crystal & symmetry & system & method & remark & result \\
\hline
amorphous SiBCN (hydrogen content 8 at.%, cell composition Si$_{28}$B$_{24}$N$_{54}$C$_{8}$H$_{10}$) & - & reaction B-C + HF → B-F + H-C of one molecule with one B-C bond, one site chosen for a low TS energy: bond length 1.59 Å, B under attack bound to 2 N and 1 C, departing C bound to 3 B and 1 Si at 99°, 116° and 126° from the bond & transition-state theory on r2SCAN+rVV10 & not checked against measurements; the glass is a bond-switching model; this glass's gap and easiest reactions may be those of defects; no tunnelling or back reaction & log10 of the first-order rate constant in s⁻¹ at 400 °C for a molecule adjacent to the bond 6.4; common logarithm of the rate per bond in s⁻¹ at sorption equilibrium with 1 bar of gas at 400 °C 5.6; log10 of the first-order rate constant in s⁻¹ at 900 °C for a molecule adjacent to the bond 8.9; common logarithm of the rate per bond in s⁻¹ at sorption equilibrium with 1 bar of gas at 900 °C 5.8 \\
gas-phase reaction Ru(EtCp)(dmpd) + H2 → Ru(EtCp)H + Hdmpd & - & dmpd: 2,4-dimethylpentadienyl & PBE0-D3(BJ) & not checked against measurements; the saddle lies below the separated products; oxidative addition wasn't searched & enthalpy of activation, ΔH‡, at T = 298 K for a single step, with separated reactants as the zero of enthalpy 170.4 kJ mol⁻¹; entropy of the transition state relative to the separated reactants at 298 K and 1 bar, single step -112 J/(mol K) \\
pristine Cu(111) & - & reaction MoO2Cl2 → MoO2Cl* + Cl* at a full inhibitor layer of 3-hexyne (bound by hexyne → C6H9* + ½ H2; 2.7 per nm²), less one molecule per cell,, cell footprint 1.48 nm², gas pressure set to 10 Pa & transition-state theory on optB88-vdW//r2SCAN+rVV10 & not checked against measurements; from a constrained structure, not a true saddle; the inhibitors move aside, over an unknown barrier; the product can fall back, so it assumes a further step that takes 1 s; with estimated vibrations & log10 of the site-normalised net rate (s⁻¹) at 250 °C, parallel reactions not considered 2.3; log10 of the site-normalised net rate (s⁻¹) at 400 °C, parallel reactions not considered -1.0; log10 of the site-normalised net rate (s⁻¹) at 550 °C, parallel reactions not considered -3.1 \\
bare Cu2O(111) & - & ordered monolayer of the alcohol C4H10O (R-OH → RO* + H*, R = butyl, H* on a surface anion), 3.23 molecules per nm², 1 per cell & rev-vdW-DF2 & not checked against measurements; a non-stoichiometric surface may be more stable; protons moved, so the layer isn't quite the equation's product; includes a rearrangement of the surface & reaction energy per molecule relative to the uncoated surface and gas-phase molecules (negative = favorable) -1.47 eV; area-normalised energy of reaction between the uncoated substrate and the vapour (negative when exothermic) -4.7 eV/nm² \\
gas-phase dissociative ionization e⁻ + C6H5F → Ph + F⁺ + 2 e⁻ & - & parent molecule: fluorobenzene & CCSD(T)//ωB97X-D3(BJ) & - & thermochemical threshold at 0 K 22.73 eV \\
gas-phase reaction Hf(NMe2)4(NH3) → Hf(NMe2)4 + NH3 & - & - & PBE0-D3(BJ) & - & d$_{reactant}$(Hf-N), leaving ligand 2.517 Å; total Wiberg-Mayer bond order to the leaving ligand 0.25; relaxed bond stiffness (inverse compliance) of the bond being cleaved 53 N/m; Σq_Bader over the atoms of the leaving ligand, reactant state 0.04 e; non-ZPE-corrected dissociation energy to fragments in their unrelaxed geometries 77 kJ mol⁻¹ \\
the reaction ZnCl2* → ZnCl* + Cl* on Rh(111) precovered with 11.9 Zn per nm² & - & 1.01 nm² cell & optB88-vdW//rev-vdW-DF2 & the same calculation in rev-vdW-DF2 missed its lab check on clean surfaces' barriers; the surface itself rearranges; the layer rearranges into a higher form than its reference, and a lower one may exist & reverse reaction barrier with respect to separately adsorbed products 0.17 eV \\
Zn$_{2}$SiO$_{4}$ glass & - & reaction Si-O + H2O → Si-OH + H-O of one molecule with one Si-O bond, attack at Si 4-fold coordinated by O, leaving O linked to 1 Si and 1 Zn with a 145° bond angle, one 1.59 Å bond chosen for low product energy & r2SCAN+rVV10 & this method missed its lab check on reaction energies; a learned potential made the glass; other bonds change too; the search is unsure in glasses with a metal; the molecule splits at another bond first & reaction free energy (25 °C, 1 bar of each gas) -1.51 eV; reaction free energy (400 °C, 1 bar of each gas) -0.85 eV; reaction free energy (900 °C, 1 bar of each gas) -0.01 eV \\
monoclinic HfO$_{2}$ (P21/c) alloyed with Y and Nb at 6.25% and 6.25% of the metal sites, respectively & - & zero pressure, one Hf$_{28}$Y$_{2}$Nb$_{2}$O$_{64}$ SQS & r²SCAN & not checked against measurements & average high-frequency dielectric constant ε$_{∞}$ 4.63 \\
CH$_{3}$CH$_{2}$CH$_{2}$CH$_{3}$ on the Si-terminated (110) surface of Mo$_{3}$Si & - & - & rev-vdW-DF2 & - & adsorption zero-point energy difference, adsorbed minus free state -0.01 eV; Bader net charge Q$_{ads}$ -0.04 e; work function change upon adsorption at one adsorbate per 1.35 nm² -0.24 eV; largest harmonic frequency of the adsorbed species 3002 1/cm \\
otherwise H-covered 4H-SiC(000-1) with bilayer steps & - & reaction SiH4(g) → SiH3* + H* (dissociative adsorption) at two neighbouring atoms of a step's edge (bare Si and bare Si), 2.62 nm² cell & r2SCAN+rVV10 & its electronic state is in doubt & QTAIM (Bader) charge of the reacting H atom at the transition state -0.68 e \\
gallium mononitride & - & $\mathrm{Ti_{Ga}}$ center, charge 0, spin 1/2, about Cs symmetry, nucleus: Ga with 4 N at 1.93 to 1.95 Å, 3.23 Å from the atom with the most spin, mean of 2 alike & PBEsol on HSE06 geometries & - & C$_{Q}$(⁶⁹Ga) 2.11 MHz; spin density integrated over the atom's Voronoi cell 0.008 electrons \\
monoclinic HfO2 & P21/c & interstitial C, net spin 1 μB at charge -3 and 0 μB at charge -4, in a metastable form at charge -4 & DD-r2SCAN & one charge is never the lowest (negative U); the same atoms are lower as another defect; such values missed their lab check & E$_{em}$^vert (e⁻ capture, initial q = -3) 0.23 eV; Franck-Condon photoionization energy for electron release from charge -4 3.18 eV \\
SiF$_{4}$ + NH$_{3}$ reaction yielding HF + SiF$_{3}$(NH$_{2}$) in water & - & in pure water, 1 M undissociated molecules, continuum solvation only & PBE0-D3(BJ)/SMD//B3LYP-D4 & checked against only a few measurements; the continuum hydrates HF too weakly & Gibbs free energy change for the reaction at 25 °C 40.0 kJ mol⁻¹ \\
gas-phase oxygen transfer MoCp2 + N2O → MoOCp2 + N2 & - & - & PBE0-D3(BJ)//ωB97X-D3(BJ) & the same calculation in ωB97M-V missed its lab check on activation energies & ΔH‡(298 K) relative to separated reactants on the triplet surface 17.2 kJ mol⁻¹ \\
gaseous bis(tert-butylimido)bis(dimethylamido)molybdenum (Mo(NtBu)2(NMe2)2) & - & C atom (bonded to 3 H and C; one of 6 alike), single molecule in vacuum & r2SCAN on r2SCAN+rVV10 geometries & - & Bader atomic charge q(C) in the electronic ground state 0.02 e; Bader charge of C with the core hole (hole charge included) -1.09 e \\
gas-phase reaction BH2(OEt) → BH2(OH) + C2H4 & - & - & transition-state theory on ωB97M-V//PBE0-D3(BJ) & not checked against measurements & log10(k∞/s⁻¹) at 200 °C -15.9; log10(k∞/s⁻¹) at 300 °C -10.7; log10(k∞/s⁻¹) at 400 °C -7.0 \\
quartz (silicon(IV) oxide) & P3$_{2}$21 & $\mathrm{Mg_{Si}}$–$\mathrm{H_{i}}$ complex, charge 0, spin 1/2, about C1 symmetry, nucleus: O with 1 Si at 1.61 Å and 1 Mg at 1.89 Å, with the most spin & HSE06 & - & smallest-magnitude principal value of the ¹⁷O hyperfine tensor 44.6 MHz; oxygen-17 hyperfine interaction tensor eigenvalue with the middle absolute value 46.0 MHz; ¹⁷O principal hyperfine coupling constant (largest in magnitude) -183 MHz; core-polarisation term of the isotropic ¹⁷O HFCC 63.8 MHz \\
beta-trisilicon tetranitride & - & $\mathrm{Si_{N}}$–$\mathrm{V_{N}}$ complex, charge -1, spin 1/2, on the N site with 3 Si at a mean 1.74 Å and the N site with 3 Si at a mean 1.74 Å, about C1 symmetry, nucleus: Si with 3 N at 1.75 to 1.77 Å, with the most spin & HSE06 & this charge is never the stable one; the isotropic part lacks core polarization & ²⁹Si principal hyperfine coupling constant (smallest in magnitude) -691 MHz; middle principal silicon-29 HFC value by magnitude -695 MHz; largest-magnitude principal value of the ²⁹Si hyperfine tensor -815 MHz \\
monoclinic zirconium(IV) oxide & P2$_{1}$/c & $\mathrm{Li_{Zr}}$ center, spin-polarized, total moment 1 μB at charge state 0 and 0 μB at charge state -1 & HSE06 + one-dimensional multiphonon theory & the host also self-traps holes; from an extrapolated curve; near or past the s-wave limit, so it only shows fast capture; such values missed their lab check badly, and real capture can be far faster & direct multiphonon hole capture cross-section at 300 K, charge state -1 8.6e-13 cm²; direct multiphonon hole capture cross-section at 150 K, charge state -1 1.7e-12 cm²; direct multiphonon hole capture cross-section at 450 K, charge state -1 5.5e-13 cm²; C$_{p}$ (300 K, direct multiphonon capture, defect charge q = -1 before capture) 5.5e-06 cm³/s; thermal activation energy of σ$_{p}$ near 300 K, hole capture by the defect in charge state -1 -0.03 eV \\
gas-phase reaction Si(OCH3)3(CH2CH2CH3) + C6H5OH → Si(OCH3)2(OC6H5)(CH2CH2CH3) + CH3OH & - & second reactant: a molecular model of a phenolic hydroxyl; surface modeled: an oxidised carbon mask, or a resist & ωB97X-D3(BJ) & - & 298 K reaction entropy at 1 bar -24.0 J/(mol K); ΔZPVE from reactants to products -0.8 kJ mol⁻¹ \\
Wulff shape of polar orthorhombic (Pca21) Hf0.5Zr0.5O2 & - & polar axis c, with water at a chemical potential of -1.0 eV from a free molecule's energy at 0 K, built from the faces (001), (010), (011), (100), (101), (110), (111) & r2SCAN+rVV10 & not checked against measurements & area share of the (101) faces 6 % \\
reaction WHF(g) + e⁻ → WH⁺(g) + F⁻(g) + e⁻ & - & - & r2SCAN-D4//ωB97X-D3(BJ) & not checked against measurements & thermochemical threshold at 0 K 10.59 eV \\
Co in place of one Ir atom 2.2 Å below the stepped Ir(211) surface & - & - & r2SCAN+rVV10 on rescaled rev-vdW-DF2 geometries & the same calculation in rev-vdW-DF2 missed its lab check on pure metals & energy change on replacing one Ir with Co (solid Ir and ferromagnetic solid Co reservoirs) -0.23 eV; segregation energy E$_{seg}$ with respect to the same type of site at a depth of 4.6 Å (negative if this site is favoured) -0.37 eV \\